With DFT-PBEsol, we obtain for AcAgSb2 (space group I4/mmm) a crystal density of 8.78 g/cm3 and a DOS at the Fermi level of 0.27 per eV per atom. With r2SCAN+rVV10, we obtain for KSb(BF4)F3 (space group R3m) a crystal density of 3.09 g/cm3, a signed distance to the hull of all other phases (positive above) of 117 meV per atom and a cohesive energy of the solid of 4.48 eV per atom. Calculations on Ti3H5Se8 (space group P-1) with r2SCAN+D4 yield a crystal density of 4.05 g/cm3, a signed distance to the hull of all other phases (positive above) of 66 meV per atom and a DOS at the Fermi level of 0.29 per eV per atom. Calculations on Sc3InO (space group Pm-3m) with DFT-PBEsol yield a crystal density of 5.20 g/cm3 and a DOS at the Fermi level of 0.62 per eV per atom.